DFT results

1. Mg5Ni (P-62m), neutral Mg-on-Ni antisite, 36-atom cell, Ni-rich: PBEsol defect formation energy 0.0 eV
2. Bi3Se3O (P6_3/m, No. 176), neutral vacant Bi site, 28-atom host supercell, chemical potentials taken from the elemental phases: PET-OMAD-S (machine-learned potential) defect formation energy 0.0 eV
3. ordered Ge0.6875Si0.3125 (Cm, No. 8), neutral vacant Ge site (site 8 of 11), 48-atom supercell, Ge-rich conditions: PBEsol (remark: doubtful: a label or description may not fit the structure that was computed) defect formation energy 2.3 eV
4. BaIn2O4 (Fd-3m, No. 227), neutral vacant O site, 28-atom host supercell, chemical potentials taken from the elemental phases: HSE06 (remark: doubtful: it includes the strain energy of another functional's geometry) defect formation energy 3.9 eV
5. GaAl5As3Sb3 (Pm, No. 6), neutral vacant Sb site (site 3 of 3), 24-atom host supercell, chemical potentials taken from the elemental phases: PBEsol defect formation energy 3.1 eV
6. ordered AlP0.25As0.25Sb0.5 (R3m, No. 160), neutral vacant Sb site (site 1 of 2), 32-atom host supercell, chemical potentials taken from the elemental phases: r2SCAN (remark: doubtful) defect formation energy 3.5 eV
7. inverse perovskite Ca3TlN, neutral native Ca interstitial, 40-atom host supercell, chemical potentials taken from the elemental phases: r2SCAN (remark: doubtful) defect formation energy 2.1 eV
8. Mg10Zn3Ga3 (P-62m, No. 189), neutral Zn-on-Ga antisite defect, 32-atom host supercell, chemical potentials taken from the elemental phases: PBEsol defect formation energy 0.3 eV
9. Ta2CrS6 (C2/m, No. 12), neutral vacant S site (next to 2 Cr and 1 Ta), 36-atom host supercell, chemical potentials taken from the elemental phases: rVV10 defect formation energy 2.5 eV
10. In5AlAs4Sb2 (P1, No. 1), neutral Cu in an interstitial position, 24-atom host supercell, chemical potentials taken from the elemental phases: r2SCAN (remark: doubtful) defect formation energy 1.5 eV
11. MgRh2In (P4/mmm, No. 123), neutral In-on-Rh antisite defect, 32-atom host supercell, chemical potentials taken from the elemental phases: rev-vdW-DF2 (remark: doubtful: it includes the strain energy of another functional's geometry) defect formation energy 1.4 eV
12. ordered Cd0.5Hg0.5S0.5Se0.5 (P3m1, No. 156), neutral vacant Se site (site 2 of 3), 36-atom host supercell, chemical potentials taken from the elemental phases: SevenNet-l3i5 (machine-learned potential) defect formation energy 1.5 eV